Simulation summary

formula & space group & case & theory & remark & result \\
\hline
fergusonite lutetium tantalate & C2/c, no. 15 & -1% uniaxial strain along [001] & DFT-r2SCAN & - & calculated electronic band gap 4.61 eV \\
ZrNb$_{3}$CN$_{3}$ & Amm2, no. 38 & - & DFT-PBEsol & - & Debye temperature from elastic constants 692.3 K \\
Pt$_{2}$Cu$_{5}$Ag & I4/mmm, no. 139 & - & EAM (force field) & - & bulk modulus B$_{0}$ 137 GPa \\
Ca2SrZr2O7 & I4/mmm & - & DFT-r2SCAN & doubtful: two programs disagree under PBEsol & formation energy per atom -3.42 eV atom⁻¹ \\